At the r2SCAN level, a (010)-oriented surface of Al$_{2}$AuSr (space group Cmcm) (terminated by Sr over 2 Al) shows a work function φ of 2.28 eV.